Calculations on Y₅Ni₂Te₂ (space group No. 63) with r2SCAN+rVV10 yield a theoretical band gap of 0.00 eV.
Calculations on Cs₄SBrF (space group No. 11) with DFT-HSE06 yield a theoretical band gap of 2.72 eV.
With DFT-r2SCAN, we obtain for Mn₂MoSe₄ (space group No. 1) a theoretical band gap of 0.00 eV.
Calculations on CaAg₅Ga₂ (space group No. 71) with DFT-r2SCAN yield a theoretical band gap of 0.00 eV.
Calculations on C₁₀H₁₆FeN₆O₂ (space group No. 9) with DFT-HSE06 yield a theoretical band gap of 3.55 eV.
With DFT-r2SCAN, we obtain for Mg₄GaSn₄ (space group No. 139) a theoretical band gap of 0.00 eV.
With DFT-r2SCAN, we obtain for LaScCo₄B₄ (space group No. 123) a theoretical band gap of 0.00 eV.
With r2SCAN+rVV10, we obtain for Cs₂PbNp₃S₈ (space group No. 160) a theoretical band gap of 1.06 eV.